DFT results

Compound; Symmetry; Functional; Static birefringence Δn (IPA); Index of refraction n(λ → ∞) at the independent-particle level
AsPSe3; R3m; r2SCAN+rVV10 with independent particles and HSE06's gap, at long wavelengths; 0.936; 5.81
AlTiO3I; R-3; r2SCAN with independent particles and G0W0's gap, at long wavelengths; 0.097; 1.81
Ca2ZnN2; I4/mmm; r2SCAN+rVV10 with independent particles and HSE06's gap, at long wavelengths; 0.492; 2.38
Mg3SnI6Cl2; P-3m1; r2SCAN+rVV10 with independent particles and G0W0's gap, at long wavelengths; 0.045; 2.07
LiCa3NbN4; P-1; r2SCAN with independent particles and HSE06's gap, at long wavelengths; 0.120; 2.31
Na2AuSb; Cmcm; r2SCAN+rVV10 with independent particles and r2SCAN+rVV10's gap, at long wavelengths; 1.826; 3.91
SnBrCl; Pnma; r2SCAN+rVV10 with independent particles and HSE06's gap, at long wavelengths; 0.097; 2.34
InAlSiS4; Fdd2; r2SCAN with independent particles and HSE06's gap, at long wavelengths; 0.078; 2.30
InSiP2N5; P212121; r2SCAN with independent particles and HSE06's gap, at long wavelengths; 0.079; 2.31
InHfBr3F2; Cm; r2SCAN+rVV10 with independent particles and G0W0's gap, at long wavelengths; 0.169; 1.88
delafossite CuAlO2; R-3m; r2SCAN+rVV10 with independent particles and HSE06's gap, at long wavelengths; 0.290; 2.15
Zn2SbBF4; P212121; r2SCAN+rVV10 with independent particles and HSE06's gap, at long wavelengths; 0.129; 2.04